Calculated properties

GaLu4Mg3 (P4/mmm) by OFR2 -> reflectivity R(λ = 589 nm) 57.07 %, index of refraction at 589 nm 2.365, optical extinction coefficient at a wavelength of 589 nm 3.273, index of refraction at 193 nm 1.213, optical extinction coefficient at a wavelength of 193 nm 2.035
Hf2CN (C2/m) by DFT-PBEsol (remark: doubtful: two programs disagree under PBEsol) -> reflectivity R(λ = 589 nm) 34.29 %, optical extinction coefficient at a wavelength of 589 nm 1.597, optical extinction coefficient at a wavelength of 193 nm 2.043
ZnHg2SeTe2 (P3m1), P = 4 GPa by DFT-r2SCAN -> reflectivity R(λ = 589 nm) 32.79 %, index of refraction at 589 nm 3.437, index of refraction at 193 nm 1.724, optical extinction coefficient at a wavelength of 193 nm 2.241
In3Ga5N5As3 (Pmm2) by DFT-PBEsol -> reflectivity R(λ = 589 nm) 28.44 %, index of refraction at 589 nm 3.209, optical extinction coefficient at a wavelength of 589 nm 0.469, optical extinction coefficient at a wavelength of 193 nm 2.122